TASK gives vacant O site near the boundary between non-crystalline Al2O3 and non-crystalline InGa3Zn2O8 (within non-crystalline InGa3Zn2O8, 0.3 Å from interface no. 1) (remark: one site in one model; shallow levels aren't counted; includes a wider rearrangement of the stack; a lower structure may be missing) a most stable defect charge state with the Fermi energy at the amorphous InGa3Zn2O8 valence-band edge of 2 e and a q(E_F = E_CBM), a-InGa3Zn2O8 of 0.00 e. DFT (PBEsol) gives GaN (wurtzite), Li content 8.33% and Si content 16.7% of cation sites (fully relaxed, single Ga36Si8Li4N48 SQS) (remark: not checked against measurements) a squared thickness-mode coupling factor k_t² of 1.7 %. r2SCAN+rVV10 gives a slab model of the tetragonal HfO2 (100) surface (P42/nmc, free-standing, 8 cation layers) (NH3 adsorbed on both surfaces at 1 per 37 Å² each, indexed to lattice parameters 3.6, 3.6 and 5.2 Å) (remark: not checked against measurements; it may have no barrier to the lower form; only metastable) a separation of cation layers 1 and 2 (layer 1 outermost, mean of the two faces) of 1.407 Å, a separation of cation layers 2 and 3 (layer 1 outermost, mean of the two faces) of 2.073 Å, a separation of cation layers 3 and 4 (layer 1 outermost, mean of the two faces) of 1.601 Å and a separation of cation layers 4 and 5 (layer 1 outermost, mean of the two faces) of 1.969 Å. rev-vdW-DF2 predicts that CH3C(O)CHCO on the (111) surface of copper (remark: this method missed its lab check on binding energies) has a harmonic free energy of adsorption at 10 Pa and 200 °C of 0.44 eV, a harmonic free energy of adsorption at 10 Pa and 300 °C of 0.73 eV and a harmonic free energy of adsorption at 10 Pa and 400 °C of 1.01 eV. ωB97M-V//ωB97X-D3(BJ) predicts that the reaction N2F4(g) + e⁻ → NF2⁺(g) + NF2(g) + 2e⁻ (parent molecule: tetrafluorohydrazine) has a reaction threshold energy from thermochemistry at 0 K of 12.35 eV. HSE06-D3(BJ)//r2SCAN+rVV10 predicts that the etch step (*Si)2(*SiH)Si(OH) + HF(g) + HF(g) → (*Si)2(*SiH)SiF + HF(g) + H2O(g) (HF replacing OH, with a second HF as the proton's relay) on half-OH, half-H terminated Si(100)-(2×1) surface (one of each per dimer, every OH on the same side of the row) (surface unit cell of 1.18 nm²) (remark: r2SCAN+rVV10 missed its lab check on barriers; a barrierless path may exist; a higher saddle may lie on the way; the saddle covers only a later part of the step) has a ΔE‡ relative to the adsorbed state of 0.56 eV, a transition-state energy vs. reactants at infinite separation of -0.54 eV and a maximum energy climb along the path through desorption, from any state to a later one of 0.80 eV. r2SCAN+rVV10 gives polar orthorhombic (Pca21) Hf0.5Zr0.5O2 with Y on 3.12% of the cation sites, Ga on 3.12% of the cation sites and compensating vacancies on 1.56% of the O sites (stress-free, one quasi-random Hf15Zr15YGaO63 cell, single domain, axis 1 the long one and 3 along the polarization as counted from fluorite) (remark: not checked against measurements) an elastic stiffness C11 of 358 GPa, an elastic stiffness C22 of 396 GPa, an elastic stiffness C33 of 392 GPa, an elastic stiffness C23 of 133 GPa, an elastic stiffness C13 of 112 GPa and an elastic stiffness C12 of 149 GPa. ωB97M-V//ωB97X-D3(BJ) gives cleavage of free In(O)H⁺ into InH and O with the charge retained on the O fragment (remark: not checked against measurements) a dissociation energy at 0 K of 8.15 eV. harmonic transition-state theory on rev-vdW-DF2 predicts that the surface reaction RhF4* → RhF3* + F* on the Si-terminated MnP-type RhSi(011) surface (axes b < a < c) (remark: this method missed its lab check on barriers; the saddle is mainly another motion than the bond's breaking; further bonds break past the saddle) has a log10 k_fwd (s⁻¹) at 200 °C of 11.9, a log10 k_fwd (s⁻¹) at 300 °C of 12.0, a log10 k_fwd (s⁻¹) at 400 °C of 12.1 and a log10(k_rev/s⁻¹) at 300 °C, per site at unit coverages of 1.5. r2SCAN with HSE06 band edges predicts that aluminum-site phosphorus (P_Al) in ordered Sc0.125Al0.875N in Cm (atomically ordered alloy, substitution at the 2a Wyckoff site, 4 neighbouring N atoms, average site–N distance 1.91 Å) (remark: the host's gap may be too narrow) has a transition level ε(0/2+) measured from the VBM of 3.76 eV and a transition level ε(0/2+) measured down from the CBM of 1.58 eV. HSE06 (partly with r2SCAN force constants) + T-matrix and Boltzmann transport gives silicon-site cadmium (Cd_Si) in 3C-SiC (q = -2, n_def = 1 × 10²⁰ cm⁻³, no scattering by free carriers) (remark: the same calculation in r2SCAN missed its lab check on dopants that give free carriers; from a small supercell, whose images affect the defect strongly) an average defect scattering rate of 2 THz phonons from mass contrast alone of 0.75 ns⁻¹, an average defect scattering rate of 3 THz phonons from mass contrast alone of 5.8 ns⁻¹, an average defect scattering rate of 4 THz phonons from mass contrast alone of 39 ns⁻¹, an average defect scattering rate of 6 THz phonons from mass contrast alone of 340 ns⁻¹, an average defect scattering rate of 8 THz phonons from mass contrast alone of 85 ns⁻¹ and an average defect scattering rate of 12 THz phonons from mass contrast alone of 59 ns⁻¹. r2SCAN+rVV10 gives TMIn adsorbed on the clean Ta(110) surface (molecular adsorbate, areal density 0.81 nm⁻²) (remark: at best metastable, as a reacted form is lower in r2SCAN+rVV10) a Bader charge on the adsorbate (net, positive for electron loss) of -0.84 e and a ΔΦ_ads of -0.68 eV.